Calculated properties

rock-salt ZrN (Fm-3m), Rh on Zr's site / DFT (PBEsol) (remark: not checked against measurements) / formation energy relative to the unstrained crystal at -1.5% hydrostatic volume strain 50 meV / formation energy relative to the unstrained crystal at +1.5% hydrostatic volume strain -55 meV / ΔE^f (σ ∥ [100], ε = +1%) -58 meV
gaseous TiOI, name: iodooxotitanium / G0W0@ωB97X-D3(BJ)//ωB97X-D3(BJ) (remark: not checked against measurements) / IE of occupied level 7, numbered from the top with degenerate levels merged 12.1 eV / IE of occupied level 8, numbered from the top with degenerate levels merged 20.2 eV / IE of occupied level 9, numbered from the top with degenerate levels merged 27.1 eV
amorphous indium gallium oxide with an atomic In:Ga ratio of 1:1, O atom (neighbours Ga at 1.81 Å (which has 4 O), In at 2.07 Å (6 O), In at 2.17 Å (5 O)), pristine, quenched model 5 / LAK ΔSCF on r²SCAN geometries (remark: not checked against measurements; a learned potential made the glass) / O 1s binding energy relative to the average for oxygen in the defect-free film -0.27 eV
4H-carborundum, Ga<sub>Si</sub>-C<sub>i</sub> pair, charge-state-specific ground-state geometry / DD-r²SCAN (remark: not checked against measurements) / (0/-) thermodynamic transition level above the valence band edge 2.20 eV / pressure coefficient of the (0/-1) transition level relative to the valence band maximum 2 meV/GPa / rate of change with pressure of E<sub>C</sub> − E<sub>T</sub> for the (0/-1) level 1 meV/GPa
dissociation of adsorbed SiH<sub>3</sub>Cl into SiH<sub>2</sub>Cl* and H* on Si-terminated Mo<sub>3</sub>Si(110) bearing 3.7 PF<sub>3</sub> per nm², surface cell area 1.35 nm² / harmonic transition-state theory on optB88-vdW//rev-vdW-DF2 (remark: the same calculation in rev-vdW-DF2 missed its lab check on clean surfaces' barriers; the layer rearranges into a higher form than its reference, and a lower one may exist) / log10 k<sub>fwd</sub> (s⁻¹) at 200 °C 11.1 / log10 k<sub>fwd</sub> (s⁻¹) at 300 °C 11.5 / log10 k<sub>fwd</sub> (s⁻¹) at 400 °C 11.8 / log10(k<sub>rev</sub>/s⁻¹) at 300 °C, per site at unit coverages 9.8 / log10(s<sub>r</sub>) at 300 °C, with s<sub>r</sub> the reactive sticking coefficient without blocking by the layer 0.0
monolayer CuInP<sub>2</sub>Se<sub>6</sub> in the CuInP<sub>2</sub>S<sub>6</sub> structure, ε<sub>biaxial</sub> = +2%, optimized from a polar input structure, P along +z / HSE06 on r²SCAN+rVV10 geometries (remark: not checked against measurements) / energy of the valence band top at K measured from the vacuum level above -6.144 eV / CBM energy at the Γ point referenced to the top-surface vacuum level -4.289 eV
OH-containing Si_3≡Si dangling-bond site near the Si<sub>2</sub>N<sub>2</sub>O/Si(001) interface, located in Si, interface 2 at a distance of 1.0 Å / hybrid DFT (HSE06) (remark: one site in one model; its depth differs with its charge) / total spin magnetisation in charge state 0 0.00 μB
cubic magnesium monoxide (Fm-3m, cubic), Ga<sub>Mg</sub>-Ga<sub>Mg</sub> pair, charge -1, spin 1/2, about C2h symmetry, nucleus: Ga with 5 O at 2.13 to 2.44 Å, part of the defect and with the most spin, mean of 2 alike / hybrid DFT (HSE06) (remark: this charge is never the stable one; the isotropic part lacks core polarization) / smallest-magnitude principal value of the ⁶⁹Ga hyperfine tensor 5271 MHz / middle principal value of A(⁶⁹Ga) by magnitude 5285 MHz / principal value of A(⁶⁹Ga) with the greatest magnitude 5313 MHz
interstitial H near the interface of SiO2 on relaxed Si0.25Ge0.75(001), 1.5 Å into the amorphous SiO2 from interface 2, bonded to 1 O at charge +1, bonded to 1 Si at charge -1, Fermi level at the VBM of Si0.25Ge0.75, against H2 molecules / DFT (r2SCAN) (remark: one site in one model; the H stays a proton, with its electrons on the stack's own atoms; not checked against measurements) / E<sub>f</sub> (q = 0) 1.33 eV
in-plane Zr diffusion in the Σ5 (310)/[001] symmetric tilt GB of BCC Mo / RPBE (remark: the same calculation in r2SCAN missed its lab check) / activation energy for diffusion along [1-30] (including any defect formation energy) 3.45 eV
extra Ir atom in organosilicate glass (SiCOH) with one methyl group to each Si, E<sub>F</sub> = E<sub>g</sub>/2 above the VBM / PBEsol on r²SCAN geometries (remark: not checked against measurements; the glass is a bond-switching model) / energetically favored charge state 0.00 e
amorphous HfO2 with 6.7 OH per nm², band of the Hf-O stretch of OH bonded to two Hf (the higher in wavenumber of 2 such; 2 modes per cell) at the reacting site after the step O-HfCl3* + H2O → O-HfCl2(OH)* + HCl (earlier: HfCl4 binds at O-H and loses Cl as HCl), 1.2 nm² cell / DFT (PBEsol) (remark: one small patch, and a learned potential made the glass; the product may have lower forms) / mean internuclear distance r of the bonds taking part in the stretch 2.095 Å
cubic indium monophosphide (F-43m, cubic), P vacancy at the In core of the Lomer dislocation, Burgers vector 1/2⟨110⟩, line along ⟨110⟩, glide plane (001), core structure: 5/7 ring, one defect per 16.7 Å of line / HSE06 on r²SCAN geometries (remark: the same calculation in r2SCAN missed its lab check in Si; includes the potential of a charged line, which depends on the cell; the crystal between the cell's cores is strongly sheared) / E<sub>b</sub> to the dislocation (E<sub>b</sub> > 0 attractive), E<sub>F</sub> − E<sub>VBM</sub> = 0.59 eV 2.05 eV / E<sub>b</sub> to the dislocation (E<sub>b</sub> > 0 attractive), E<sub>F</sub> − E<sub>VBM</sub> = 0.91 eV 2.05 eV
pristine copper (100) substrate, N atom (in C6H18N3Sn; bonded to 2 C and Sn, and to Cu of the surface) of reacted Sn(NMe2)4 (split into C6H18N3Sn (on Cu) and C2H6N (on Cu)), adsorption density 0.99 nm⁻² / RPBE ΔSCF on r²SCAN+rVV10 geometries (remark: its lab check passed, but had no case like this; other products may be lower) / E<sub>B</sub>(N 1s) (E<sub>F</sub> = 0, calibrated to one experimental line) 398.06 eV
gaseous MnEt(CO)4, name: tetracarbonyl(ethyl)manganese / ωB97M-V//ωB97X-D3(BJ) / proportion of Mn 3d character in the vertically ionised molecular orbital 73 % / proportion of O 2p character in the vertically ionised molecular orbital 12 % / proportion of C 2p character in the vertically ionised molecular orbital 12 % / r<sub>rms</sub> (ionized orbital, vertical ionization) 1.4 Å
trigonal Al<sub>3</sub>Ni<sub>2</sub> (P-3m1, trigonal), calcium diffusing by the vacancy mechanism, replacing nickel, with a nickel-site vacancy as its partner / RPBE on r²SCAN geometries (remark: not checked against measurements; the host rearranges differently round the pair and the lone vacancy; in the lowest pair an atom of Al has filled the Ni vacancy and left its own site empty) / solute–vacancy binding energy (positive = attractive) 2.47 eV
hydrolytic cleavage of the germanium–oxygen bond of the GeO<sub>2</sub> model compound Ge(OGeH<sub>3</sub>)(OH)<sub>2</sub>-OGeH<sub>3</sub> by H<sub>3</sub>O⁺ in aqueous acid, 3 extra explicit H2O, [etchant] = 1 M, associative pathway / PBE0-D3(BJ)/SMD//B3LYP-D4 (remark: this method missed its lab check; probably too high, as the hydronium must stay beside the bond) / ΔG of the reactant complex vs. separated reactants (25 °C) 11.6 kJ mol⁻¹ / free energy of TS1 (Ge–O formation with H transfer) relative to the isolated reactants at 25 °C 39.3 kJ mol⁻¹ / Gibbs free energy at 25 °C of adduct intermediate Int1 referenced to the infinitely separated reactants 38.7 kJ mol⁻¹ / ΔG(IM2) relative to isolated reactants (adduct, T = 25 °C) 46.1 kJ mol⁻¹ / Gibbs free energy of TS3 (Ge-O bond cleavage) relative to the separated reactants at 25 °C 45.9 kJ mol⁻¹ / free energy of the product complex with respect to the isolated reactants at 25 °C 20.1 kJ mol⁻¹
SiH<sub>3</sub>OCH<sub>3</sub>···AlH<sub>2</sub>(CH<sub>3</sub>O) product complex formed by gas-phase ligand exchange between SiH<sub>2</sub>(OCH<sub>3</sub>)<sub>2</sub> and AlH<sub>3</sub>, singlet state / PBE0-D3(BJ)//ωB97X-D3(BJ) (remark: not checked against measurements) / enthalpy minus the summed enthalpies of the isolated reactants, all at 298 K -129.9 kJ mol⁻¹
In<sub>2</sub>O<sub>3</sub> with an amorphous structure, reaction In-O + H2S → In-SH + H-O of one molecule with one In-O bond, one typical site: 2.1 Å bond, attacked In with 5 O neighbors, leaving O with 4 In neighbors, angles to the bond 99°, 106° and 126° / transition-state theory on r²SCAN+rVV10 (remark: not checked against measurements; a learned potential made the glass; other bonds change too; may be several orders of magnitude too high; the search is unsure in glasses with a metal; no tunnelling or back reaction) / log10 of the reaction rate constant k in s⁻¹ at 25 °C, starting from the molecular precursor state beside the bond 10.9
W (Pm-3n), Fe migration by the interstitial mechanism / optB86b-vdW on r²SCAN geometries (remark: not checked against measurements) / highest saddle-point energy along the Fe diffusion path relative to bulk Fe 5.19 eV
the reaction IrO(Cp)* → Ir(Cp)* + O* on Ir(100) / rev-vdW-DF2 (remark: this method puts whole depositions too far uphill; an adsorbate's ring lies on the surface, and has nearly left its metal) / ΔE of reaction with adsorbates at infinite separation -0.26 eV
c-boron nitride, C<sub>B</sub>-Si<sub>B</sub> pair, charge-state-specific ground-state geometry / hybrid DFT (HSE06) (remark: the pair may not be bound; not checked against measurements) / (2+/0) thermodynamic transition level above the valence band edge 3.81 eV / pressure coefficient of the (+2/0) transition level relative to the valence band maximum 7 meV/GPa / rate of change with pressure of E<sub>C</sub> − E<sub>T</sub> for the (+2/0) level -3 meV/GPa
gas-phase dissociative ionization e⁻ + PtF(acac) → Pt(acac) + F⁺ + 2 e⁻, acac: acetylacetonato / r²SCAN-D4//ωB97X-D3(BJ) (remark: not checked against measurements) / reaction threshold energy from thermochemistry at 0 K 22.20 eV
O vacancy near the amorphous-Al<sub>2</sub>O<sub>3</sub>/bixbyite-In<sub>2</sub>O<sub>3</sub>(001) interface, mixed Al/In coordination (3 Al, 1 In), 1.1 Å inside a-Al<sub>2</sub>O<sub>3</sub> from interface 2 / TASK (remark: one site in one model; a nearby site is lower; a lower state of another sort isn't counted; not converged with the cell's size; a charge may be bound only by the small cell; a lower structure may be missing; the same calculation in HSE06 missed its lab check) / effective correlation energy U_eff at charge state +1 -0.86 eV